Compound	System	Functional	Remark	Result
H-covered Si(111) with one adatom bound to each topmost Si	etch step (*Si)SiHCl2 + HF(g) + H2O(g) → *SiH + H2O(g) + SiHCl2F(g) (HF breaking the last Si-Si back bond, with H2O as the proton's relay), supercell cross-section 1.15 nm²	r2SCAN+rVV10	-	change in outward dipole moment per cell from the initial surface to the transition state 0.18 e Å; Hirshfeld charge of the reacting F in the TS -0.21 e; Hirshfeld charge of the reacting O in the TS -0.07 e; change in supercell dipole along the outward surface normal, from the pre-reaction surface to the post-reaction surface free of gaseous products 0.16 e Å
a-SiO2 surface at a coverage of 4.1 F nm⁻²	etch step (*O)SiF3 + HF(g) + NH3(g) → *OH + NH3(g) + SiF4(g) (HF breaking the last Si-O back bond, with NH3 as the proton's relay; once the site has reacted with 1 HF), at the silicon atom originally bound to fluorine at 1.56, 1.57 and 1.57 Å and to oxygen at 1.61 Å, with the 1.61 Å bond being cleaved, 1.45 nm² slab model	r2SCAN+rVV10	one patch of a glass that a learned potential made; one site of one small amorphous model; the saddle covers only a later part of the step; the surface is metastable, as it has a lower form	change in outward dipole moment per cell from the initial surface to the transition state 0.84 e Å